Calculated properties

PET-MAD-S 1.6+D3(BJ) (machine-learned potential) predicts that CsAgF2 (R-3m) (remark: without LO-TO splitting) has an ω_max(Γ) of 493 cm^-1.